{"compound": "α-TeO2", "space_group": "P41212", "system": "W on Te's site", "method": "r2SCAN with HSE06 band edges", "remark": "spin-orbit coupling matters here, and is left out; less sure for a partly filled d or f shell; the host's gap may be too narrow", "transition level ε(0/2+) measured from the VBM [eV]": 2.04, "transition level ε(0/2+) measured down from the CBM [eV]": 2.13}
{"compound": "2H-MoSe2", "system": "Zn_Mo", "method": "HSE06", "transition level ε(-/0) measured from the VBM [eV]": 0.11, "transition level ε(-/0) measured down from the CBM [eV]": 1.30, "transition level ε(2-/-) measured from the VBM [eV]": 1.11, "transition level ε(2-/-) measured down from the CBM [eV]": 0.31}